ScSeCl in Pmmn, on the lattice of ScSCl
functional: r²SCAN+D3(BJ)
VRH shear modulus G: 25.57 GPa
polycrystalline Young's modulus (Hill): 65.41 GPa
Voigt-Reuss-Hill Poisson ratio ν_VRH: 0.279

Ba1 Cr1 O6 P1 in P312, No. 149
functional: DFT (PBEsol)
VRH shear modulus G: 49.11 GPa
polycrystalline Young's modulus (Hill): 130.0 GPa
elastic modulus C11: 257.6 GPa
elastic modulus C12: 129.0 GPa
elastic modulus C13: 60.88 GPa
elastic modulus C33: 152.4 GPa

SrRhAs in P213
functional: SevenNet-0 (machine-learned potential)
VRH shear modulus G: 4.65 GPa
polycrystalline Young's modulus (Hill): 13.66 GPa
elastic modulus C11: 70.80 GPa
elastic modulus C12: 70.10 GPa
elastic modulus C44: 13.86 GPa
Voigt-Reuss-Hill Poisson ratio ν_VRH: 0.468

Co1 Ga1 Ru1 V1 in P4mm, No. 99
functional: PET-OMat-S (machine-learned potential)
VRH shear modulus G: 84.33 GPa
polycrystalline Young's modulus (Hill): 221.2 GPa
elastic modulus C11: 282.6 GPa
elastic modulus C12: 159.7 GPa
elastic modulus C13: 149.0 GPa
elastic modulus C33: 279.4 GPa